DFT results

Within r2SCAN+rVV10 and r2SCAN, AgAuBaSe4Sn (C2, monoclinic) is found to have a piezoelectric stress coefficient e33 maximized over crystal orientation of 0.25 C/m², a longitudinal d_max of 14.2 pC/N, a maximum shear piezoelectric charge constant of 31.8 pC/N, a hydrostatic charge coefficient dh (absolute value) of 1.2 pC/N, a largest longitudinal piezoelectric voltage constant of 120 mV m/N and a largest squared thickness coupling factor of 1.3 %.

Within r2SCAN+rVV10 and r2SCAN, Ag2AsBa2P (P-6m2, hexagonal) is found to have a piezoelectric stress coefficient e33 maximized over crystal orientation of 0.04 C/m², a longitudinal d_max of 0.5 pC/N, a maximum shear piezoelectric charge constant of 1.0 pC/N, a hydrostatic charge coefficient dh (absolute value) of 0.0 pC/N, a largest longitudinal piezoelectric voltage constant of 2.6 mV m/N and a largest squared thickness coupling factor of 0.0 %.